## AgAs2LaZn (space group P3m1)
r²SCAN results
average electron effective mass: 0.33 m0

## Ba2In4PdRh (space group Amm2)
r²SCAN results
unscreened Drude plasma frequency ħω_p: 3.73 eV
lowest principal unscreened plasma frequency: 3.60 eV
lowest-energy plasmon: 10.72 eV
plasmonic quality factor −ε1/ε2 at 633 nm: 0.15
total solar absorptance of an opaque surface: 43 %
T_lum (film thickness 10 nm): 34 %

## RuScTa (space group I4/mmm)
r²SCAN results
mean net atomic charge of Sc from Bader analysis: 1.13 e
mean net atomic charge of Ta from Bader analysis: 0.65 e
mean net atomic charge of Ru from Bader analysis: -1.78 e

## Mo6NbW3 (space group P2_1/m)
r²SCAN results
N(EF) with SOC: 0.50 per eV per atom